Computed values

MgCdSTe (space group P3m1), +2% biaxial strain in the (0001) plane
functional: PET-OMAD-S (machine-learned potential)
remark: without LO-TO splitting
highest phonon wavenumber at q = 0 (without LO–TO splitting): 334 cm^-1

KAlGeO4 (space group #159)
functional: MACE-MPA-0 (machine-learned potential)
remark: without LO-TO splitting
highest phonon wavenumber at q = 0 (without LO–TO splitting): 966 cm^-1

CdZnGa4O8 (space group F-43m)
functional: GGA-PBEsol
remark: without LO-TO splitting
highest phonon wavenumber at q = 0 (without LO–TO splitting): 737 cm^-1

Ru4Ge3Sn (space group R3)
functional: PET-MAD-S 1.6+D3(BJ) (machine-learned potential)
remark: without LO-TO splitting
highest phonon wavenumber at q = 0 (without LO–TO splitting): 286 cm^-1